First-principles data

reaction Ir(MeCp)(chd)* → Ir(chd)* + (MeCp)* on Ir(100), chd: 1,3-cyclohexadiene by rev-vdW-DF2 (remark: this method missed its lab check; an adsorbate's ring lies on the surface, and has nearly left its metal) -> energy barrier for the surface reaction from the adsorbed initial state 0.67 eV
reaction RhO(Cp)* → Rh(Cp)* + O* on Rh(100) by r²SCAN+rVV10//rev-vdW-DF2 (remark: the same calculation in rev-vdW-DF2 missed its lab check; a bond is so stretched that an adsorbate may be little more than its pieces; the barrier may be far too high, as the path may not begin at the reactant's lowest pose) -> energy barrier for the surface reaction from the adsorbed initial state 0.67 eV
CH3OH* → CH2OH* + H* on Ru(10-15) with 0.6 p-cymene molecules per nm² preadsorbed, 1.69 nm² cell, cymene: p-cymene by rev-vdW-DF2 (remark: this method missed its lab check on clean surfaces' barriers; the search may have missed a lower arrangement of the layer) -> energy barrier for the surface reaction from the adsorbed initial state 0.36 eV, E_a,rev (from separately adsorbed products) 0.96 eV
reaction Mo(PhEt)2* → Mo(cyclo[C(CHCH3)CHCHCHCHCH])(PhEt)* + H* on Mo(110) precovered with 4.6 NH per nm², 1.75 nm² cell, PhEt: ethylbenzene by optB88-vdW//rev-vdW-DF2 (remark: the same calculation in rev-vdW-DF2 missed its lab check on clean surfaces' barriers; the barrier may be far too high, as the path may not begin at the reactant's lowest pose) -> energy barrier for the surface reaction from the adsorbed initial state 0.47 eV